DFT results

Calculations on alpha-Sc with r2SCAN+rVV10 yield a ⟨vF⟩ of 2.380 10⁵ m/s.
Calculations on AlInNSb (space group R3m) with r²SCAN (remark: doubtful) yield a ⟨vF⟩ of 5.281 10⁵ m/s.
Calculations on RhCuAl2 (space group P3m1) (on the lattice of AgCuAl2) with optB88-vdW yield a ⟨vF⟩ of 5.256 10⁵ m/s.
Calculations on auricupride (Cu₃Au) (at 12 GPa) with LDA (remark: doubtful) yield a ⟨vF⟩ of 8.496 10⁵ m/s.
With r²SCAN, we obtain for hcp Re (space group P63/mmc) (-1.2% biaxial strain in the (0001) plane) (remark: doubtful) a ⟨vF⟩ of 5.707 10⁵ m/s.
Calculations on hcp Ag (space group P63/mmc) (started as hcp) with GGA-PBE (remark: doubtful) yield a ⟨vF⟩ of 12.94 10⁵ m/s and an energy relative to fcc of -2.95 meV/atom.
Calculations on AuCu3-type ScIn3 (space group Pm-3m) with r²SCAN (remark: doubtful) yield a ⟨vF⟩ of 6.138 10⁵ m/s.
Calculations on B2 AlIr (space group Pm-3m) with GGA-PBEsol yield a ⟨vF⟩ of 4.601 10⁵ m/s, a direction-averaged Drude plasma frequency of 4.352 eV and a product of resistivity and electron mean free path, averaged over directions of 23.29 10⁻¹⁶ Ω m².
With vdW-DF-cx, we obtain for InGaNSb (space group R3m) (remark: doubtful) a ⟨vF⟩ of 4.403 10⁵ m/s.
Calculations on TaSiC₂ (space group P-6m2) with GGA-PBE (remark: doubtful) yield a ⟨vF⟩ of 5.288 10⁵ m/s.
With GGA-PBEsol, we obtain for hcp Sn (space group P63/mmc) (remark: doubtful) a ⟨vF⟩ of 12.48 10⁵ m/s.
With rSCAN, we obtain for anti-CdI2-type Ta₂C (at 9 GPa) (remark: doubtful) a ⟨vF⟩ of 4.597 10⁵ m/s.